Calculated properties

Formula & Space group & Theory & Remark & Result \\
\hline
orthorhombic ScNbRh$_{2}$Bi$_{2}$ & #31 & DFT (r2SCAN) & - & dE_g/dP 1.0 meV/GPa; theoretical ∂E$_{g}$/∂(ln V) -0.13 eV; theoretical change in the smallest direct energy gap per unit volumetric strain -1.14 eV; bulk modulus 129 GPa \\
trigonal Ba$_{2}$SnTe$_{3}$ & #164 & r²SCAN+rVV10 & - & dE_g/dP 5.0 meV/GPa; theoretical ∂E$_{g}$/∂(ln V) -0.18 eV; theoretical change in the smallest direct energy gap per unit volumetric strain -0.14 eV; bulk modulus 36.0 GPa \\
orthorhombic BaEr$_{2}$CoO$_{5}$ & #71 & r²SCAN+U & 4f levels left out; 4f moments left out & dE_g/dP -27.2 meV/GPa; theoretical ∂E$_{g}$/∂(ln V) 4.05 eV; theoretical change in the smallest direct energy gap per unit volumetric strain 3.76 eV; volume dependence of the magnetic moment, ∂ln m/∂ln V 0.06; bulk modulus 149 GPa \\
orthorhombic Ba$_{4}$GaSbO$_{8}$ & #65 & DFT (r2SCAN) & - & dE_g/dP 49.1 meV/GPa; theoretical ∂E$_{g}$/∂(ln V) -4.84 eV; theoretical change in the smallest direct energy gap per unit volumetric strain -4.84 eV; bulk modulus 98.7 GPa \\
cubic Fr$_{2}$NaTlF$_{6}$ & #225 & DFT (r2SCAN) & - & dE_g/dP 46.1 meV/GPa; theoretical ∂E$_{g}$/∂(ln V) -1.74 eV; theoretical change in the smallest direct energy gap per unit volumetric strain -1.74 eV; bulk modulus 37.8 GPa \\
triclinic C$_{14}$H$_{26}$AuF$_{6}$N$_{10}$Ni$_{2}$O$_{4}$P & #2 & r²SCAN+rVV10 & - & dE_g/dP -24.9 meV/GPa; theoretical ∂E$_{g}$/∂(ln V) 0.43 eV; theoretical change in the smallest direct energy gap per unit volumetric strain 0.37 eV; volume dependence of the magnetic moment, ∂ln m/∂ln V -0.01; bulk modulus 17.1 GPa \\
monoclinic La$_{3}$Si$_{2}$O$_{7}$Cl$_{3}$ & #4 & DFT (r2SCAN) & - & dE_g/dP 44.6 meV/GPa; theoretical ∂E$_{g}$/∂(ln V) -3.79 eV; theoretical change in the smallest direct energy gap per unit volumetric strain -3.81 eV; bulk modulus 85.0 GPa \\
SrNi2V2O8 & I41cd & r²SCAN+U & - & dE_g/dP -22.2 meV/GPa; theoretical ∂E$_{g}$/∂(ln V) 2.20 eV; theoretical change in the smallest direct energy gap per unit volumetric strain 2.19 eV; volume dependence of the magnetic moment, ∂ln m/∂ln V 0.10; bulk modulus 99.2 GPa \\
SrCuScSeS2 & Cmcm & DFT (r2SCAN) & - & dE_g/dP 0.2 meV/GPa; theoretical ∂E$_{g}$/∂(ln V) -0.01 eV; theoretical change in the smallest direct energy gap per unit volumetric strain -0.62 eV; bulk modulus 56.9 GPa \\
triclinic C$_{14}$H$_{12}$N$_{2}$O$_{8}$ & #2 & r²SCAN+rVV10 & - & dE_g/dP 63.8 meV/GPa; theoretical ∂E$_{g}$/∂(ln V) -1.27 eV; theoretical change in the smallest direct energy gap per unit volumetric strain -1.27 eV; bulk modulus 20.0 GPa \\
Mg2MnTiN4 & P2/m & DFT (r2SCAN) & - & dE_g/dP -9.4 meV/GPa; theoretical ∂E$_{g}$/∂(ln V) 2.03 eV; theoretical change in the smallest direct energy gap per unit volumetric strain 2.03 eV; volume dependence of the magnetic moment, ∂ln m/∂ln V 0.52; bulk modulus 215 GPa \\
K2S & Fm-3m & r²SCAN+rVV10 & - & dE_g/dP 115 meV/GPa; theoretical ∂E$_{g}$/∂(ln V) -2.45 eV; theoretical change in the smallest direct energy gap per unit volumetric strain -3.45 eV; bulk modulus 21.3 GPa \\
Na6Pb3P4S16 & R3m & DFT (r2SCAN) & - & dE_g/dP -39.2 meV/GPa; theoretical ∂E$_{g}$/∂(ln V) 0.97 eV; theoretical change in the smallest direct energy gap per unit volumetric strain 0.83 eV; bulk modulus 24.7 GPa \\
monoclinic SrCrP$_{2}$O$_{7}$ & #14 & r²SCAN+U & - & dE_g/dP 18.3 meV/GPa; theoretical ∂E$_{g}$/∂(ln V) -1.22 eV; theoretical change in the smallest direct energy gap per unit volumetric strain -1.21 eV; volume dependence of the magnetic moment, ∂ln m/∂ln V 0.04; bulk modulus 66.7 GPa \\
cubic Rb$_{3}$P$_{6}$N$_{11}$ & #213 & DFT (r2SCAN) & - & dE_g/dP 92.7 meV/GPa; theoretical ∂E$_{g}$/∂(ln V) -6.45 eV; theoretical change in the smallest direct energy gap per unit volumetric strain -6.45 eV; bulk modulus 69.5 GPa \\
trigonal Ba$_{3}$SrRu$_{2}$O$_{9}$ & #164 & DFT (r2SCAN) & - & dE_g/dP -5.6 meV/GPa; theoretical ∂E$_{g}$/∂(ln V) 0.58 eV; theoretical change in the smallest direct energy gap per unit volumetric strain 0.35 eV; volume dependence of the magnetic moment, ∂ln m/∂ln V 0.58; bulk modulus 104 GPa \\
C24H20Br2N2O4 & P-1 & r²SCAN+rVV10 & - & dE_g/dP -114 meV/GPa; theoretical ∂E$_{g}$/∂(ln V) 1.27 eV; theoretical change in the smallest direct energy gap per unit volumetric strain 1.16 eV; bulk modulus 11.2 GPa \\
hexagonal VWSe$_{2}$S$_{2}$ & #187 & r²SCAN+rVV10 & - & dE_g/dP -66.8 meV/GPa; theoretical ∂E$_{g}$/∂(ln V) 2.48 eV; theoretical change in the smallest direct energy gap per unit volumetric strain -0.75 eV; volume dependence of the magnetic moment, ∂ln m/∂ln V 0.47; bulk modulus 37.1 GPa \\
monoclinic Ca$_{2}$ZnSnF$_{8}$ & #10 & DFT (r2SCAN) & - & dE_g/dP -20.3 meV/GPa; theoretical ∂E$_{g}$/∂(ln V) 1.67 eV; theoretical change in the smallest direct energy gap per unit volumetric strain 0.48 eV; bulk modulus 82.3 GPa \\
tetragonal BaAl$_{2}$Te$_{4}$ & #97 & r²SCAN+rVV10 & - & dE_g/dP -66.6 meV/GPa; theoretical ∂E$_{g}$/∂(ln V) 1.76 eV; theoretical change in the smallest direct energy gap per unit volumetric strain 0.01 eV; bulk modulus 26.4 GPa \\
MgZnFe4O8 & R3m & r²SCAN+U & - & dE_g/dP -10.4 meV/GPa; theoretical ∂E$_{g}$/∂(ln V) 1.90 eV; theoretical change in the smallest direct energy gap per unit volumetric strain -0.43 eV; volume dependence of the magnetic moment, ∂ln m/∂ln V 0.08; bulk modulus 183 GPa \\
triclinic Ba$_{2}$VO$_{2}$F$_{5}$ & #2 & DFT (r2SCAN) & - & dE_g/dP 15.3 meV/GPa; theoretical ∂E$_{g}$/∂(ln V) -0.65 eV; theoretical change in the smallest direct energy gap per unit volumetric strain -0.66 eV; bulk modulus 42.3 GPa \\
rhombohedral Mn$_{3}$CrO$_{6}$ & #148 & r²SCAN+U & - & dE_g/dP 14.8 meV/GPa; theoretical ∂E$_{g}$/∂(ln V) -2.90 eV; theoretical change in the smallest direct energy gap per unit volumetric strain -2.81 eV; volume dependence of the magnetic moment, ∂ln m/∂ln V 0.27; bulk modulus 196 GPa \\
monoclinic Ca$_{3}$Si$_{2}$P$_{4}$ & #14 & DFT (r2SCAN) & - & dE_g/dP -41.6 meV/GPa; theoretical ∂E$_{g}$/∂(ln V) 2.57 eV; theoretical change in the smallest direct energy gap per unit volumetric strain 2.63 eV; bulk modulus 61.7 GPa \\